CdF4Tl2 [I4/mmm] by HSEsol => theoretical band gap 4.04 eV
CrF3 [R-3c] by r²SCAN+rVV10 => theoretical band gap 3.05 eV
Be2GeN4Si [I-42m] by r²SCANh => theoretical band gap 4.58 eV
B4CoCr5 [P4/m], spin polarisation off by PBE => theoretical band gap 0.00 eV
Na2LiGaP2 [P-4m2] by DD-RSH-CAM with spin-orbit coupling => theoretical band gap 1.62 eV
Cu4Mg3Sc [Im-3m] by r2SCAN => theoretical band gap 0.00 eV
Zr5N3 [P-62m] by HSE06 => theoretical band gap 0.00 eV
MoS2 [P31m] by PBE => theoretical band gap 0.63 eV
Au3PbRb3Te [R3m] by HSE06 => theoretical band gap 1.07 eV
SbAsO4 [P21/m] by HSE06 => theoretical band gap 4.72 eV
Zr2IBr2Cl3 [Amm2] by HSE06 => theoretical band gap 0.96 eV
Sr3Ga2P4 [C2/c] by HSE06 => theoretical band gap 1.78 eV
Fe3TiO6 [R3] by r2SCAN => theoretical band gap 0.05 eV
Au2BaF8 [I422] by HSE06 => theoretical band gap 4.53 eV
calcite CCaO3 [R-3c] by HSE06 => theoretical band gap 7.16 eV
As2Mg2O7 [Cm] by HSE06 => theoretical band gap 2.78 eV
Rb2Te [P-62m] by HSE06 => theoretical band gap 2.34 eV [observed: Rb2Te (phase not stated): band gap = 3.3 eV]
Cl3FPb2 [Fmm2] by HSE06 => theoretical band gap 4.35 eV
Cl4Cs2I2Pd [I4/mmm] by PBE => theoretical band gap 0.88 eV
Ni3InGaSe2 [R-3m] by r2SCAN => theoretical band gap 0.00 eV
Cr2O8PaW [P2] by HSE06 => theoretical band gap 1.19 eV
Fe3TiO5 [P1] by r²SCAN+U => theoretical band gap 1.55 eV
BCsF6Xe [P3m1] by r²SCANh => theoretical band gap 5.35 eV
BeCsF3 [Pnma] by HSE06 => theoretical band gap 9.13 eV
Al2BaSe3Te [Aem2] by HSEsol => theoretical band gap 3.24 eV
CsKCrI5 [P42mc] by r2SCAN => theoretical band gap 0.74 eV
CuMn2NaO6 [P63/mcm] by r2SCAN => theoretical band gap 1.61 eV
NaBa2TcH6 [Fm-3m] by r2SCAN => theoretical band gap 1.27 eV
C2KN3 [Imm2] by HSE06 => theoretical band gap 5.25 eV
Bi2MgTe4 [R-3m] by HSE06 => theoretical band gap 1.18 eV
BHS [P213] by HSE06 => theoretical band gap 4.68 eV
BrHS [P21] by HSE06 => theoretical band gap 2.51 eV